{"formula": "SiO2 on 4H-SiC(1-100)", "case": "mean line of the regular Si atoms inside the amorphous SiO2 in a stack", "xc": "PBEsol ΔSCF on HSE06 geometries", "remark": "one small model of the interface; the frozen core made Si's shifts 12% too large in test molecules; includes this model's interface dipole", "Si 2p chemical shift from the average binding energy in the bulk-like region of the 4H-SiC [eV]": 2.49}
{"formula": "monoclinic ZrO2", "sg": "P21/c", "case": "interstitial H, charge -1, C1 symmetry, local vibrational mode: the 2nd highest of 3", "xc": "HSE06 at r2SCAN's lattice", "harmonic vibrational wavenumber [cm⁻¹]": 1356}